Cu1 O2 Zn1 [P4_2/mmc], temperature: 300 | HSE06 | relative weight of four-phonon processes in the scattering of heat-conducting phonons at 300 K with the HSE06 hybrid functional 8 % | phonon mean free path at which the normalized cumulative κL reaches 0.5 (BTE with HSE06, T = 300 K) 47.1 nm
Mo2 O3 [P-31c], temperature: 300 | HSE06 | relative weight of four-phonon processes in the scattering of heat-conducting phonons at 300 K with the HSE06 hybrid functional 9 % | phonon mean free path at which the normalized cumulative κL reaches 0.5 (BTE with HSE06, T = 300 K) 31.1 nm